DFT results

Crystal & System & Theory & Remark & Result \\
\hline
an O vacancy with 2 N in place of 2 O beside it near the interface of amorphous SiO2 on amorphous InGaZnO4 & 1.6 Å into the amorphous SiO2 from interface 1 & TASK & one site in one model; a metastable level in HSE06; includes a wider rearrangement of the stack; the same calculation in HSE06 missed its lab check & ε(+3/+2) − E$_{VBM}$, a-InGaZnO$_4$ 1.29 eV; ε(+2/+1) − E$_{VBM}$, a-InGaZnO$_4$ 0.78 eV \\
V_O defect in the interface region of a-HfO$_2$ on a-InGaZnO$_4$ & within non-crystalline InGaZnO$_4$, 0.8 Å from interface no. 1 & HISS & one site in one model; one charge is only metastable; the glass itself may hold the carrier; a nearby site is lower; a lower state of another sort isn't counted; includes a wider rearrangement of the stack; a lower structure may be missing; the same calculation in HSE06 missed its lab check & ε(+2/0) − E$_{VBM}$, a-InGaZnO$_4$ 4.30 eV \\
interstitial O near the interface of amorphous Al2O3 on amorphous InGaZnO4 & 3.0 Å into the amorphous InGaZnO4 from interface 2, bonded to 1 In + 1 O + 1 Zn at charge 0, bonded to 1 Al + 2 In + 1 Zn at charge -2 & r2SCAN meta-GGA & one site in one model; a metastable level in HSE06; the glass itself may hold the carrier; includes a wider rearrangement of the stack; not converged with the cell's size; its depth differs with its charge; the same calculation in HSE06 missed its lab check & ε(-1/-2) − E$_{VBM}$, a-InGaZnO$_4$ 0.37 eV \\